Within r2SCAN, the (0001) surface of trigonal Cd$_{4}$Ta$_{2}$O$_{9}$ (P$\bar{3}$c1) is found to have a surface energy per unit area of 0.75 J m⁻².
The (10-11) surface of NiAs-type TiAs (P63/mmc) was studied in r2SCAN, where its surface energy per unit area equals 1.52 J m⁻².
The (211) surface of orthorhombic HgCdTa$_{2}$O$_{7}$ (Imma) was studied in r2SCAN, where its surface energy per unit area equals 1.24 J m⁻².
Within r2SCAN, the (11$\bar{2}$0) surface of rhombohedral KSrCaNF$_{2}$ (R3m) is found to have a surface energy per unit area of 0.74 J m⁻².
Within PBEsol, the (10$\bar{1}$1) surface of rhombohedral TiNi$_{3}$Zn$_{4}$ (R$\bar{3}$m) (spin-restricted) is found to have a surface energy per unit area of 1.38 J m⁻².
Within r2SCAN, the (0001) surface of Hf6Zr10Al4C13S7 (P3m1) is found to have a surface energy per unit area of 0.05 J m⁻².
The (0001) surface of hexagonal Zr$_{3}$GeC$_{2}$ (P6$_{3}$/mmc) was studied in r2SCAN, where its surface energy per unit area equals 2.21 J m⁻².
Within r2SCAN+rVV10, the (10$\bar{1}$1) surface of rhombohedral quicksilver is found to have a surface energy per unit area of 0.44 J m⁻².
Within r2SCAN, the (101) surface of triclinic Cd$_{15}$PbGe$_{8}$Si$_{8}$P$_{32}$ (P1) (remark: may be polar) is found to have a surface energy per unit area of 0.72 J m⁻².
Within r2SCAN, the (110) surface of cubic Pd$_{3}$B$_{2}$ (Ia$\bar{3}$) is found to have a surface energy per unit area of 1.35 J m⁻².
The (001) surface of tetragonal FeCoBe$_{2}$ (I4/mmm) was studied in r2SCAN, where its surface energy per unit area equals 2.37 J m⁻².
Within r2SCAN+rVV10, the (01$\bar{1}$8) surface of calcite-type nitrate of soda is found to have a surface energy per unit area of 0.37 J m⁻².
The (0001) surface of hexagonal BaC$_{6}$ (P6$_{3}$/mmc) was studied in r2SCAN+rVV10, where its surface energy per unit area equals 0.63 J m⁻².
The (100) surface of Na2Mo3Te4 (P-1) was studied in r2SCAN+rVV10 (remark: may be polar), where its surface energy per unit area equals 0.52 J m⁻².
Within r2SCAN, the (001) surface of orthorhombic Ac$_{3}$Sb$_{2}$N (Pnma) is found to have a surface energy per unit area of 0.67 J m⁻².
The (0001) surface of rhombohedral Mg$_{2}$Ni$_{3}$Pt (R$\bar{3}$m) was studied in r2SCAN, where its surface energy per unit area equals 1.74 J m⁻².
Within r2SCAN, the (100) surface of orthorhombic ZrPtAu$_{2}$ (Pmmn) is found to have a surface energy per unit area of 1.44 J m⁻².
Within r2SCAN, the (201) surface of tetragonal FeCoB (P4/mbm) is found to have a surface energy per unit area of 2.79 J m⁻².
The (10-12) surface of Lu2YN3 (P-3m1) was studied in r2SCAN, where its surface energy per unit area equals 1.24 J m⁻².
Within r2SCAN, the (001) surface of BaNb3O6 (Immm) is found to have a surface energy per unit area of 0.34 J m⁻².
Within r2SCAN, the (100) surface of monoclinic Ti$_{2}$GaAl$_{4}$Ge (C2/m) is found to have a surface energy per unit area of 1.64 J m⁻².
The (310) surface of cubic Nb$_{16}$Co$_{16}$AlGe$_{12}$Si$_{3}$ (I$\bar{4}$3m) (spin-restricted) was studied in r2SCAN, where its surface energy per unit area equals 2.79 J m⁻².
The (010) surface of orthorhombic CdSiN$_{2}$ (Pna2$_{1}$) was studied in r2SCAN, where its surface energy per unit area equals 1.91 J m⁻².
The (21$\bar{3}$1) surface of rhombohedral Ba$_{6}$Ca$_{6}$Mg(CO$_{3}$)$_{13}$ (R3) was studied in r2SCAN, where its surface energy per unit area equals 0.64 J m⁻².